{"compound": "SrCrP2O7", "space_group": "P21/c", "system": "(100) surface, ending in Sr over O, from the bulk band edges", "method": "hybrid DFT (HSE06)", "ionization potential [eV]": 4.02}
{"compound": "bismuth oxytelluride(001) surface", "space_group": "I4/mmm", "system": "top layer a half layer of Te, then Bi, from the bulk band edges", "method": "DFT (r2SCAN)", "ionization potential [eV]": 4.87}